DFT results

With HSE06 ΔSCF on r²SCAN+rVV10 geometries, we obtain for a C atom (in C3H11HfO3Si; bonded to 3 H and Si; one of 3 alike) of the adsorbed product of the step Hf-O-H* + SiMe3(NMe2) → Hf-O-SiMe3* + HNMe2 (earlier: HfCl4 binds at O-H and loses Cl as HCl, then H2O replaces the grafted group's Cl with OH, releasing HCl (three times)) on α-cristobalite SiO2(101) surface with 4.9 single silanol groups per nm² (surface concentration Γ = 0.61 nm⁻²) (remark: not checked against measurements; the product may have lower forms) an E_B(C 1s) − E_B(C 1s of C bonded to 3 H and one Si in SiMe3(NMe2) gas) of 0.00 eV.